Computed values

TaTi₅C₄Si₂ (space group No. 164), Hf replacing Ti (HfTi) (site 1 of 3), sublattice concentration 1/20 / HSE06 / density of states within about 0.4 eV of the Fermi energy 0.258 states/eV per atom
HfPd₂Cu, (100)-cut slab, film thickness ca. 8 Å, Miller indices {110} in the underlying tetragonal lattice, Li substitution at the outermost Cu positions / HSE06 / calculated VBM–CBM gap 0.0 eV
Sc2PAs (space group R-3m), neutral As vacancy, 28-atom cell / PBEsol / density of states within about 0.4 eV of the Fermi energy 0.272 states/eV per atom
PtZn₃(100) slab (space group No. 139), thickness t = 9.3 Å / PBEsol / density of states within about 0.2 eV of the Fermi energy 0.276 states/eV per atom
Co₃Ni(100) slab (space group No. 139), thickness t = 3.5 Å / PBEsol / electron work function 4.9 eV
AgF₂H(112̄0) slab (space group No. 166), thickness t = 9.2 Å / WC / calculated VBM–CBM gap 1.8 eV
Hf₃Si₂ (space group No. 127), Fe replacing Hf (FeHf) (6-fold site), sublattice concentration 1/18 / PBEsol / density of states within about 0.4 eV of the Fermi energy 0.616 states/eV per atom / spin polarisation near the Fermi level 0.06 % / total magnetization of the cell 1.441 μ_B / maximum atom-resolved spin moment 1.915 μ_B
WVS₄ (space group No. 164), Sc replacing vanadium (Sc(V)), sublattice concentration 1/6 / PBEsol / density of states within about 0.4 eV of the Fermi energy 0.292 states/eV per atom / spin polarisation near the Fermi level -11.22 % / total magnetization of the cell 2.154 μ_B / maximum atom-resolved spin moment 0.883 μ_B
Ba₂CN₂BrI (space group No. 8), neutral C-on-Br antisite (CBr), calculated in a cell of 28 atoms / HSE06 / average outward breathing displacement of the defect's nearest neighbours -0.102 Å / largest displacement of a host atom 0.134 Å
Hf₂TiNi₄Si₄ (space group No. 71), neutral vacant Hf site (VHf), calculated in a cell of 33 atoms / r2SCAN / average outward breathing displacement of the defect's nearest neighbours -0.036 Å / largest displacement of a host atom 0.127 Å
Fe₅Ge₃ (space group No. 193) / HSEsol (remark: doubtful: the cells may be in different spin or electronic states, so their differences needn't come from the stated change) / density of states within about 0.4 eV of the Fermi energy 0.337 states/eV per atom / spin polarisation near the Fermi level -41.77 % / maximum atom-resolved spin moment 2.709 μ_B [measured: Fe5Ge3 (B8_2, P63/mmc): ordered moment = 1.9 μB (for Fe, 0 K, 2d site)]
Rh2CuAl (space group Fm-3m), Pt substituting for Cu, 1 in 8 / PBEsol / substitutional energy 0.5 eV
TiAu₂Al, (110)-cut slab, thickness: approx. 9 Å / r2SCAN / density of states within about 0.2 eV of the Fermi energy 0.515 states/eV per atom / spin polarisation near the Fermi level 37.26 % / maximum atom-resolved spin moment 1.178 μ_B
Pb₄CdS₅ (space group No. 79) / r2SCAN / reciprocal of the direction-averaged inverse hole effective mass 0.366 m₀
Cs₃Rb₂CuSb₂ (space group No. 166) / r2SCAN / average volume per atom 42 Å3/atom
ordered NaAlS₀.₅Se₁.₅ (space group No. 5), Br replacing S (BrS), sublattice concentration 1/6 / r2SCAN / calculated largest eigenvalue gap in the neighborhood of the Fermi level 2.986 eV / calculated energy separation between the highest filled and lowest empty states 0.000 eV
BiTeS₂O (space group No. 129) / HSE06 / density of states within about 0.4 eV of the Fermi energy 0.139 states/eV per atom
VCrIr₆ (space group No. 187), neutral vacant Ir site (Va(Ir)) (site 1 of 2), calculated in a cell of 24 atoms / PBEsol / density of states within about 0.4 eV of the Fermi energy 0.698 states/eV per atom
Y₂Pt₃PdGa₄ (space group No. 115), neutral vacant Y site (VY), calculated in a cell of 30 atoms / r2SCAN / average outward breathing displacement of the defect's nearest neighbours -0.008 Å / largest displacement of a host atom 0.079 Å
Sc₃P₂ (space group No. 62) / r2SCAN / formation enthalpy -1.4 eV atom⁻¹
AuAl(0001) slab (space group No. 193), thickness t = 4.8 Å / optB88-vdW (remark: doubtful) / electron work function 4.8 eV
La₂Ni₄GeP₃ (space group No. 115), Si replacing Ge (SiGe), sublattice concentration 1/4 / PBEsol / substitutional energy -0.4 eV
Sr₃Bi₂(112̄0) slab (space group No. 164), thickness t = 5.6 Å / HSE06 / EA 2.7 eV
KSeO4F (space group P-1) / SevenNet-l3i5 (machine-learned potential) / formation enthalpy -0.9 eV atom⁻¹